Simulation summary

r2SCAN+rVV10 run on unsupported 6-cation-layer Hf0.5Zr0.5O2 (010) slab cleaved from the monoclinic P21/c phase, Hf and Zr in alternate planes, with 2 HCl taken up on each face per 27 Å² cell (remark: not checked against measurements; sensitive to the arrangement of H) finished: vacuum-level difference ΔE_vac between the two sides (absolute value) = 0.01 eV, ionisation energy minus that of the adsorbate-free film (taken from the bulk valence band edge, mean of both sides) = 0.32 eV
PBEsol on r2SCAN+rVV10 geometries run on free-standing (010) slab of polar orthorhombic (Pca21) HfO2 with 6 cation layers, polar axis c, with 2 × (O replaced by NH) on each face per 26 Å² cell (remark: not checked against measurements; sensitive to the arrangement of H) finished: vacuum-level difference ΔE_vac between the two sides (absolute value) = 0.01 eV
HSE06 on r2SCAN+rVV10 geometries run on isolated slab with 6 metal-atom layers built from bulk antipolar Pbca ZrO2 in the (100) orientation, indexed on a 10.1 × 5.3 × 5.1 Å cell, with 1 HF taken up on each face per 27 Å² cell (remark: not checked against measurements; sensitive to the arrangement of H) finished: vacuum-level difference ΔE_vac between the two sides (absolute value) = 0.02 eV, ionisation energy minus that of the adsorbate-free film (taken from the bulk valence band edge, mean of both sides) = 0.61 eV